Calculated properties

With r2SCAN+rVV10, we obtain for CsScSnSe$_{3}$ (Cmcm) a heat of formation of -1.34 eV per atom.
With r2SCAN+U, we obtain for Sr$_{5}$La$_{2}$Mn$_{2}$O$_{10}$ (I4/mmm) a heat of formation of -2.91 eV per atom.
With r2SCAN, we obtain for Cr$_{2}$Ga$_{3}$ (P4/m) a heat of formation of -0.03 eV per atom.
Calculations on Mn$_{2}$Ni$_{2}$Zn (Imm2) with r2SCAN yield a heat of formation of -0.23 eV per atom.